Calculated properties

With r2SCAN, we obtain for Ge4SSe2Te in P4mm a calculated band gap of 0.3 eV. With PET-OMAD-S (machine-learned potential), we obtain for Cs2H2Te in C2/c a volume of 33 Å³ per atom. With HISS, we obtain for DyCuPb intermetallic in P42/mmc a calculated band gap of 0.0 eV. Calculations on SmB5C in P4mm with SCAN+rVV10 yield a volume of 10 Å³ per atom. Calculations on LaYTa2O8 in I-4 with HSE06 yield a volume of 13 Å³ per atom. Calculations on the magnesium vanadium nitride MgV3N in Pm-3m with HSE06 yield a calculated band gap of 0.0 eV. Calculations on Mg6Te5Se in C2/m (applied [001]–[010] shear of +2.4%) with SevenNet-l3i5 (machine-learned potential) yield an energy relative to the unstrained cell of 1.245 meV/atom and a shear stress of 0.647 GPa. With r2SCAN+rVV10, we obtain for Sc2NbSbO8 in Cmmm a hole mass (harmonic mean over directions) of 1.892 m_e.